ωB97X-D3(BJ) run on reactant complex (RC) of the protolysis MoClF₃(g) + HF(g) → MoF₄(g) + HCl(g), triplet finished: scissile Mo–Cl bond distance = 2.27 Å, bond order (Mayer) of the Mo–Cl bond broken on going from reactants to products = 0.98, scissile H–F bond distance = 0.94 Å, bond order (Mayer) of the H–F bond broken on going from reactants to products = 0.90, d(Mo–F) for the bond formed by the reaction = 2.37 Å, Mo-F Mayer bond order (bond formed by the reaction) = 0.21